Calculated properties

1. polar o-phase (Pca21) ZrO₂ (100) film with 6 layers of metal ions and vacuum on both sides, polar axis c, 1×2 cell, bare, doped with 1 N for O and 1 F for O per 51 Å² cell, dopants in the second cation layer: PBEsol on r2SCAN+rVV10 geometries (remark: the same calculation in r2SCAN+rVV10 missed its lab check; the doped film is only metastable; the doped film is only metastable with the dopants in the middle) dopant segregation energy ΔE_seg from the middle of the film (negative when favoured) -0.119 eV per N